Formula & System & Method & Remark & Energy barrier measured from the isolated adsorbed reactants [eV] \\
\hline
reaction Ru(EtCp)(dmpd)* + H* → Ru(EtCp)* + Hdmpd* on Ru(0001) precovered with 10.1 H per nm² & 1.59 nm² cell, Hdmpd: 2,4-dimethyl-1,3-pentadiene, dmpd: 2,4-dimethylpentadienyl & r2SCAN+rVV10//rev-vdW-DF2 & the same calculation in rev-vdW-DF2 missed its lab check on clean surfaces' barriers; the barrier may be too high, as the path starts above the reactants' lowest state; the search may have missed a lower arrangement of the layer; the path may rise further; only an estimate, as no saddle converged & 1.40 \\